Simulation summary

## Zn2SSe (No. 121)
MACE-MPA-0+D3(BJ) (machine-learned potential) results
energy relative to the P-4m2 order with 33% unlike pairs: -1.125 meV/atom